Computed values

Ag2CdHgAs2S6 (space group P1, No. 1) | r²SCAN | average nearest-neighbor distance around Cd (CN = 4): 2.585 Å
β-Si3N4 (0001) (space group P6_3/m, No. 176), thickness t = 4.4 Å | PBE+D3(BJ) | ionization energy: 5.77 eV
Pb3Cd2Se5 (space group C2/m) | LAK | computed direct band gap: 1.808 eV
SrPdZnSi2 (space group I-4m2), (100) surface, 6.4 Å film | LDA | work function φ: 4.06 eV
Ru2GeSi (001) (space group P2_1, No. 4), thickness t = 14.5 Å | PBEsol (remark: doubtful: it includes the strain energy of another functional's geometry) | surface formation energy: 2.43 J/m^2
Zn2C (space group P42/mnm), (001) surface, 6.6 Å film | PBEsol+D3(BJ) | work function φ: 5.05 eV
CdMnTe2 (11-20) (space group R3m, No. 160), thickness t = 4.6 Å | vdW-DF2 (remark: not the ground state) | CBM depth below vacuum: 4.23 eV
Bi2Te2Se (space group R-3m), sheet, 2 layers | LDA | ionization energy: 5.33 eV